We ran SevenNet-l3i5 (machine-learned potential) on zinc oxide (-1% [1$\bar{1}$00] uniaxial strain) and found that its E$_{strain}$ is 0.419 meV atom⁻¹ and its uniaxial stress (+ tensile, − compressive) is -1.077 GPa.
We ran PBE+D3(BJ) on CuSbPCl (P3m1) (-2.25% biaxial strain in the (0001) plane, other dimensions held) and found that its E$_{strain}$ is 10.47 meV atom⁻¹.
We ran SevenNet-0 (machine-learned potential) on silver diphosphide (P2$_1$/c, #14) (+4.5% shear, axes [001] and [010]) and found that its E$_{strain}$ is 1.828 meV atom⁻¹ and its shear stress τ is 0.693 GPa.
We ran GGA-PBE on C40 tungsten disilicide (+1.6% (0001) biaxial strain) and found that its E$_{strain}$ is 8.128 meV atom⁻¹ and its half-trace of the in-plane stress tensor (compression negative) is 5.844 GPa.
We ran MACE-MPA-0 (machine-learned potential) on h-yttrium orthoferrite (P6$_3$/mmc, #194) (+3% (0001) biaxial strain) (remark: not the ground state) and found that its E$_{strain}$ is 11.89 meV atom⁻¹ and its half-trace of the in-plane stress tensor (compression negative) is 4.760 GPa.
When ordered Sn$_{0.5}$Ge$_{0.5}$O$_2$ (Cmmm, #65) (+2% (001) biaxial strain) is calculated with GGA-PBEsol, the E$_{strain}$ is 8.316 meV atom⁻¹ and the half-trace of the in-plane stress tensor (compression negative) is 6.194 GPa.
When ZrSi$_3$O$_8$ (P3, #143) (+0.8% [0001] uniaxial strain) is calculated with PET-OMAD-S (machine-learned potential), the E$_{strain}$ is 0.470 meV atom⁻¹ and the uniaxial stress (+ tensile, − compressive) is 1.030 GPa.
We ran PBE+D3(BJ) on WSSe (P$\bar{3}$m1, #164) (-1.5% [11$\bar{2}$0] uniaxial strain) and found that its E$_{strain}$ is 2.939 meV atom⁻¹ and its uniaxial stress (+ tensile, − compressive) is -3.401 GPa.
We ran PBE+SOC on NiAs-type barium oxide (-1% (0001) biaxial strain) and found that its E$_{strain}$ is 2.139 meV atom⁻¹ and its half-trace of the in-plane stress tensor (compression negative) is -1.669 GPa.
When GaAlO$_3$ (R$\bar{3}$, #148) (-1% [11$\bar{2}$0] uniaxial strain) is calculated with GGA-PBE, the E$_{strain}$ is 0.928 meV atom⁻¹ and the uniaxial stress (+ tensile, − compressive) is -3.167 GPa.
We ran MS2 on cubic LaAlO3 (Pm-3m) (-1% uniaxial strain along [001]) and found that its E$_{strain}$ is 1.096 meV atom⁻¹ and its uniaxial stress (+ tensile, − compressive) is -3.020 GPa.
We ran GGA-PBE on ordered Cd$_{0.4}$Hg$_{0.2}$Zn$_{0.4}$S (Cm, #8) (+0.5% [010] uniaxial strain) and found that its E$_{strain}$ is 0.086 meV atom⁻¹ and its uniaxial stress (+ tensile, − compressive) is 0.297 GPa.
We ran r²SCAN on ordered GeSn$_{1.5}$Si$_{0.5}$N$_4$ (Pm, #6) (ε$_{biax}$ = +1.5% in the (100) plane, all other strains zero) and found that its E$_{strain}$ is 6.935 meV atom⁻¹ and its half-trace of the in-plane stress tensor (compression negative) is 5.510 GPa.
When Ga5As4Sb (R3m) (+1.2% uniaxial strain along [0001]) is calculated with GGA-PBEsol, the E$_{strain}$ is 1.207 meV atom⁻¹ and the uniaxial stress (+ tensile, − compressive) is 1.440 GPa.
We ran MACE-MPA-0 (machine-learned potential) on SnSi$_4$C (P3m1, #156) (+0.8% (0001) biaxial strain) (remark: doubtful: it relaxed to a cell whose proportions differ from the given one's by over 8%) and found that its E$_{strain}$ is 0.310 meV atom⁻¹ and its half-trace of the in-plane stress tensor (compression negative) is 0.359 GPa.
When WMoS4 (P-6m2) (+1.5% uniaxial strain along [0001]) is calculated with r²SCAN+D3(BJ), the E$_{strain}$ is 0.463 meV atom⁻¹ and the uniaxial stress (+ tensile, − compressive) is 0.719 GPa.